{"formula": "tetragonal tricalcium aluminate", "sg": "No. 139", "xc": "HSE06 hybrid DFT", "lattice thermal conductivity along a at 300 K by the Boltzmann equation in HSE06 [W/(m K)]": 8.06, "lattice thermal conductivity along b at 300 K by the Boltzmann equation in HSE06 [W/(m K)]": 8.06, "lattice thermal conductivity along c at 300 K by the Boltzmann equation in HSE06 [W/(m K)]": 4.37, "free path beyond which half of the heat is carried at 300 K by the Boltzmann equation in HSE06 [nm]": 4.8, "mean lattice thermal conductivity with one isotope of each element at 300 K by the Boltzmann equation in HSE06 [W/(m K)]": 6.86, "share of the heat-carrying phonons' scattering that is by four-phonon collisions at 300 K by the Boltzmann equation in HSE06 [%]": 13.3}
{"formula": "monoclinic K3Sr2SbO6", "sg": "No. 12", "xc": "HSE06 hybrid DFT", "lattice thermal conductivity along a at 300 K by the Boltzmann equation in HSE06 [W/(m K)]": 4.53, "lattice thermal conductivity along b at 300 K by the Boltzmann equation in HSE06 [W/(m K)]": 3.69, "lattice thermal conductivity along c at 300 K by the Boltzmann equation in HSE06 [W/(m K)]": 3.38, "free path beyond which half of the heat is carried at 300 K by the Boltzmann equation in HSE06 [nm]": 27.7, "mean lattice thermal conductivity with one isotope of each element at 300 K by the Boltzmann equation in HSE06 [W/(m K)]": 3.83, "share of the heat-carrying phonons' scattering that is by four-phonon collisions at 300 K by the Boltzmann equation in HSE06 [%]": 10.0}
{"formula": "rhombohedral Sc6MoO12", "sg": "No. 148", "xc": "HSE06 hybrid DFT", "lattice thermal conductivity along a at 300 K by the Boltzmann equation in HSE06 [W/(m K)]": 3.87, "lattice thermal conductivity along b at 300 K by the Boltzmann equation in HSE06 [W/(m K)]": 3.87, "lattice thermal conductivity along c at 300 K by the Boltzmann equation in HSE06 [W/(m K)]": 5.45, "free path beyond which half of the heat is carried at 300 K by the Boltzmann equation in HSE06 [nm]": 34.5, "mean lattice thermal conductivity with one isotope of each element at 300 K by the Boltzmann equation in HSE06 [W/(m K)]": 4.40, "share of the heat-carrying phonons' scattering that is by four-phonon collisions at 300 K by the Boltzmann equation in HSE06 [%]": 10.3}
{"formula": "rhombohedral lanthanum chromium borate", "sg": "No. 155", "xc": "HSE06 hybrid DFT", "remark": "without scattering by spins", "lattice thermal conductivity along a at 300 K by the Boltzmann equation in HSE06 [W/(m K)]": 8.82, "lattice thermal conductivity along b at 300 K by the Boltzmann equation in HSE06 [W/(m K)]": 8.82, "lattice thermal conductivity along c at 300 K by the Boltzmann equation in HSE06 [W/(m K)]": 9.05, "mean lattice thermal conductivity with one isotope of each element at 300 K by the Boltzmann equation in HSE06 [W/(m K)]": 8.96, "lattice thermal conductivity in its best direction at 300 K by the Boltzmann equation in HSE06 [W/(m K)]": 9.05}
{"formula": "tetragonal Li2BaGeSe4", "sg": "No. 121", "xc": "HSE06 hybrid DFT", "lattice thermal conductivity along a at 300 K by the Boltzmann equation in HSE06 [W/(m K)]": 2.19, "lattice thermal conductivity along b at 300 K by the Boltzmann equation in HSE06 [W/(m K)]": 2.19, "lattice thermal conductivity along c at 300 K by the Boltzmann equation in HSE06 [W/(m K)]": 1.83, "free path beyond which half of the heat is carried at 300 K by the Boltzmann equation in HSE06 [nm]": 16.4, "mean lattice thermal conductivity with one isotope of each element at 300 K by the Boltzmann equation in HSE06 [W/(m K)]": 2.11, "share of the heat-carrying phonons' scattering that is by four-phonon collisions at 300 K by the Boltzmann equation in HSE06 [%]": 7.6}
{"formula": "Cs2Te3", "sg": "Cmc21", "xc": "HSE06 hybrid DFT", "lattice thermal conductivity along a at 300 K by the Boltzmann equation in HSE06 [W/(m K)]": 0.29, "lattice thermal conductivity along b at 300 K by the Boltzmann equation in HSE06 [W/(m K)]": 0.25, "lattice thermal conductivity along c at 300 K by the Boltzmann equation in HSE06 [W/(m K)]": 0.24, "free path beyond which half of the heat is carried at 300 K by the Boltzmann equation in HSE06 [nm]": 7.3, "mean lattice thermal conductivity with one isotope of each element at 300 K by the Boltzmann equation in HSE06 [W/(m K)]": 0.26, "share of the heat-carrying phonons' scattering that is by four-phonon collisions at 300 K by the Boltzmann equation in HSE06 [%]": 16.4}
{"formula": "rhombohedral InAlSb2", "sg": "No. 160", "xc": "HSE06 hybrid DFT", "lattice thermal conductivity along a at 300 K by the Boltzmann equation in HSE06 [W/(m K)]": 20.64, "lattice thermal conductivity along b at 300 K by the Boltzmann equation in HSE06 [W/(m K)]": 20.64, "lattice thermal conductivity along c at 300 K by the Boltzmann equation in HSE06 [W/(m K)]": 14.76, "free path beyond which half of the heat is carried at 300 K by the Boltzmann equation in HSE06 [nm]": 167.0, "mean lattice thermal conductivity with one isotope of each element at 300 K by the Boltzmann equation in HSE06 [W/(m K)]": 18.90, "share of the heat-carrying phonons' scattering that is by four-phonon collisions at 300 K by the Boltzmann equation in HSE06 [%]": 15.8}
{"formula": "pyrite-type zinc diselenide", "xc": "HSE06 hybrid DFT", "lattice thermal conductivity along a at 300 K by the Boltzmann equation in HSE06 [W/(m K)]": 1.49, "lattice thermal conductivity along b at 300 K by the Boltzmann equation in HSE06 [W/(m K)]": 1.49, "lattice thermal conductivity along c at 300 K by the Boltzmann equation in HSE06 [W/(m K)]": 1.49, "free path beyond which half of the heat is carried at 300 K by the Boltzmann equation in HSE06 [nm]": 12.1, "mean lattice thermal conductivity with one isotope of each element at 300 K by the Boltzmann equation in HSE06 [W/(m K)]": 1.50, "share of the heat-carrying phonons' scattering that is by four-phonon collisions at 300 K by the Boltzmann equation in HSE06 [%]": 11.7}